Calculated properties

According to HSE06, a copper atom occupying a zinc lattice site in B4 zinc oxide (charge +1, spin 1, about C1 symmetry, nucleus: Zn with 4 O at 1.95 to 2.04 Å, 3.21 Å from the atom with the most spin, mean of 3 alike) (remark: the isotropic part lacks core polarization) has a ⁶⁷Zn principal hyperfine coupling constant (smallest in magnitude) of -2.65 MHz, a zinc-67 hyperfine interaction along the principal axis of intermediate coupling strength of -3.33 MHz and a principal component of A(⁶⁷Zn) with the largest absolute value of -4.08 MHz.
At the HSE06 level, an indium vacancy in monoclinic InGaZnO4 (IGZO) (space group P2/m, no. 10) (Ga and Zn ordered in rows, charge -1, spin 1, on the In site with 6 O at a mean 2.19 Å, about C2h symmetry, nucleus: Zn with 5 O at 1.96 to 2.21 Å, 2.02 Å from the atom with the most spin, mean of 2 alike) (remark: this charge is never the stable one; the isotropic part lacks core polarization) shows a ⁶⁷Zn principal hyperfine coupling constant (smallest in magnitude) of -6.73 MHz, a zinc-67 hyperfine interaction along the principal axis of intermediate coupling strength of -9.51 MHz and a principal component of A(⁶⁷Zn) with the largest absolute value of -9.70 MHz.
According to HSE06, zinc at a substitutional site complexed with carbon at a substitutional site in diamond cubic silicon (charge 0, spin 1, about C3v symmetry, nucleus: Zn with 1 C at 2.08 Å and 3 Si at 2.55 to 2.56 Å, part of the defect, 2.55 Å from the atom with the most spin) (remark: the isotropic part lacks core polarization) has a ⁶⁷Zn principal hyperfine coupling constant (smallest in magnitude) of -18.5 MHz, a zinc-67 hyperfine interaction along the principal axis of intermediate coupling strength of -18.5 MHz and a principal component of A(⁶⁷Zn) with the largest absolute value of -30.6 MHz.